Calculated properties

| compound | space group | system | functional | remark | result |
|---|---|---|---|---|---|
| GaAl3N3As | No. 8 | at 2 GPa | LDA | - | density of states within about 0.2 eV of the Fermi level 0.091 states/eV per atom |
| TiRuRhSn | No. 216 | - | r2SCAN | - | volume 15.5 Å³/atom |
| Hf2TiCN2 | No. 44 | - | PBEsol+DMFT | - | computed band gap 0.00 eV |
| Sc2O | No. 164 | - | MS-PBEl | - | formation energy -1.90 eV/atom |
| ordered Al0.4Ga0.6P0.8Sb0.2 | No. 160 | - | HSE06 | - | computed band gap 0.60 eV |
| La2Ag2O5 | C2/m | -1.5% biaxial strain in the (100) plane | SevenNet-l3i5 (machine-learned potential) | without LO-TO splitting | highest zone-center phonon frequency 542 cm-1 |
| LiLaAg2 | No. 166 | - | HSE06 | - | formation energy -0.23 eV/atom |
| ScZrCdZn | No. 99 | - | r2SCAN+D3(BJ) | - | formation energy -0.31 eV/atom |
| SiMoO5 | No. 15 | - | r2SCAN | - | volume 12.5 Å³/atom |
| TaSiGe | P4/nmm | - | PET-OMAD-S (machine-learned potential) | - | bulk modulus 159 GPa |
| Sc2HfIr2 | No. 164 | +1.5% uniaxial strain along [11-20] | PET-MAD-S 1.6 (machine-learned potential) | without LO-TO splitting | highest zone-center phonon frequency 250 cm-1 |
| ordered Ga0.4Al0.6N | No. 160 | - | SG4 | - | mean electron effective mass 0.24 m_e |
| ordered Mg0.75Cd0.25O | No. 44 | - | MACE-MPA-0 (machine-learned potential) | - | formation energy -2.32 eV/atom |
| BiSeO | No. 139 | at 4 GPa | HSE06 | - | computed smallest direct gap 1.333 eV |
| HfInSeS | R3m | - | HSE06 | - | density of states within about 0.2 eV of the Fermi level 0.353 states/eV per atom; mean Fermi velocity 6.390 10⁵ m/s |
| Cd4Zn3S7 | No. 160 | - | PBEsol | - | hole mass (harmonic mean over directions) 0.392 m_e; shear modulus (Hill average) 22.26 GPa; Young's modulus (Hill average) 60.07 GPa; elastic constant C11 98.82 GPa; elastic constant C12 48.30 GPa |
| Fr4AgAu3S4 | No. 12 | - | HSE06 | doubtful: it includes the strain energy of another functional's geometry | energy of mixing from FrAgS and FrAuS in the Cmcm structure -0.639 meV/atom |
| NaPSe2 | R-3m | - | WC | - | mean electron effective mass 0.15 m_e |
| AuCu5Al2 | I4/mmm | - | r2SCAN | - | phonon-limited resistivity at 300 K 5.5 μΩ cm |
| Co3Ni5 | No. 10 | - | LDA | doubtful: it includes the strain energy of another functional's geometry | formation energy 0.02 eV/atom |
| LaGaSe2 | No. 166 | - | WC | - | elastic Debye temperature 220.3 K |
| V3Mo2 | No. 166 | - | PBEsol | - | bulk modulus 230 GPa |
| Co7Ge | No. 225 | - | HSE06 | - | computed band gap 0.00 eV |
| SrYAgSe3 | No. 63 | - | HLE16 | - | computed band gap 2.13 eV |